| Formula | Space group | Method | Result |
|---|---|---|---|
| K2N2Cl | C2/m | vdW-DF3-opt2 | energy of formation -1.00 eV per atom |
| rhombohedral Ca2Rh3P | R-3m, no. 166 | DFT (r2SCAN) | bulk modulus 133 GPa |
| Ca2PCl | R-3m | DFT (r2SCAN) | net moment 0.00 μB per atom |
| tetragonal Al2GeTe | I-42d, no. 122 | at 0 K, r2SCAN | largest clamped Pockels coefficient r 3.12 pm/V; clamped n³r over the permittivity along the field in the best direction 8.05 pm/V; largest clamped n³r 99.5 pm/V |